First-principles data

- Cs2BiSb in P21/c: Boltzmann equation in the hybrid HSE06 share of the lattice thermal conductivity that is tunnelling between modes at 300 K by the Boltzmann equation in HSE06 20.86 %, ratio of the best direction's lattice thermal conductivity to the worst's at 300 K by the Boltzmann equation in HSE06 1.88, lattice thermal conductivity in its worst direction at 300 K by the Boltzmann equation in HSE06 0.21 W/(m K), mean width of the phonons, as a share of their frequency, at 300 K by the Boltzmann equation in HSE06 4.51 %, mean lattice thermal conductivity in HSE06 at 300 K 0.29 W/(m K)
- Y2HfO5 in Cmcm, orthorhombic: Boltzmann equation in the hybrid HSE06 share of the lattice thermal conductivity that is tunnelling between modes at 300 K by the Boltzmann equation in HSE06 3.08 %, ratio of the lattice thermal conductivity in HSE06 at 300 K in the best direction to that in the worst 1.6, lattice thermal conductivity in HSE06 at 300 K in the worst direction 8.10 W/(m K), mean width of the phonons, as a share of their frequency, in HSE06 at 300 K 1.6 %, mean lattice thermal conductivity at 300 K by the Boltzmann equation in HSE06 10.96 W/(m K)
- ordered Hf0.875Ti0.125O2 in P1, triclinic: Boltzmann equation in the hybrid HSE06 share of the lattice thermal conductivity that is tunnelling between modes at 300 K by the Boltzmann equation in HSE06 18.00 %, ratio of the best direction's lattice thermal conductivity to the worst's at 300 K by the Boltzmann equation in HSE06 1.36, lattice thermal conductivity in its worst direction at 300 K by the Boltzmann equation in HSE06 2.98 W/(m K), mean width of the phonons, as a share of their frequency, at 300 K by the Boltzmann equation in HSE06 2.50 %, mean lattice thermal conductivity in HSE06 at 300 K 3.51 W/(m K)
- KYHf3CN4 in P6_3mc, hexagonal: Boltzmann equation in the hybrid HSE06 share of the lattice thermal conductivity that is tunnelling between modes at 300 K by the Boltzmann equation in HSE06 1.24 %, ratio of the lattice thermal conductivity in HSE06 at 300 K in the best direction to that in the worst 6.3, lattice thermal conductivity in HSE06 at 300 K in the worst direction 3.38 W/(m K), mean width of the phonons, as a share of their frequency, in HSE06 at 300 K 0.9 %, mean lattice thermal conductivity at 300 K by the Boltzmann equation in HSE06 15.37 W/(m K)
- VS in P6_3/mmc, hexagonal: Boltzmann equation in the hybrid HSE06 share of the lattice thermal conductivity that is tunnelling between modes at 300 K by the Boltzmann equation in HSE06 0.68 %, mean width of the phonons, as a share of their frequency, at 300 K by the Boltzmann equation in HSE06 0.74 %
- ZnGaAlO4 in Imma: Boltzmann equation in the hybrid HSE06 share of the lattice thermal conductivity that is tunnelling between modes at 300 K by the Boltzmann equation in HSE06 1.92 %, ratio of the best direction's lattice thermal conductivity to the worst's at 300 K by the Boltzmann equation in HSE06 1.06, lattice thermal conductivity in HSE06 at 300 K in the worst direction 23.0 W/(m K), mean width of the phonons, as a share of their frequency, at 300 K by the Boltzmann equation in HSE06 1.25 %, mean lattice thermal conductivity at 300 K by the Boltzmann equation in HSE06 23.69 W/(m K)
- t-HfO2: Boltzmann equation in the hybrid HSE06 share of the lattice thermal conductivity that is tunnelling between modes at 300 K by the Boltzmann equation in HSE06 11.00 %, ratio of the best direction's lattice thermal conductivity to the worst's at 300 K by the Boltzmann equation in HSE06 1.15, lattice thermal conductivity in its worst direction at 300 K by the Boltzmann equation in HSE06 3.76 W/(m K), mean width of the phonons, as a share of their frequency, at 300 K by the Boltzmann equation in HSE06 7.00 %, mean lattice thermal conductivity in HSE06 at 300 K 4.13 W/(m K); vs lab value: HfO2 (phase not stated): thermal conductivity = 1.7 W/(m K) (typical insulator ceramic)
- InWO4 in Cmmm, orthorhombic: Boltzmann equation in the hybrid HSE06 share of the lattice thermal conductivity that is tunnelling between modes at 300 K by the Boltzmann equation in HSE06 1.08 %, mean width of the phonons, as a share of their frequency, at 300 K by the Boltzmann equation in HSE06 1.43 %